DFT results

CaZnF$_{4}$ (P4/mmm, no. 123) by revPBE → energy relative to the composition-weighted average of CaF$_{2}$ and ZnF$_{2}$ in their Fm$\bar{3}$m forms 22.87 meV per atom
Ge$_{2}$SiN$_{4}$ (P2$_{1}$/m, no. 11), (010) slab, 7.6 Å thick by DFT-PBEsol → ionization potential 5.78 eV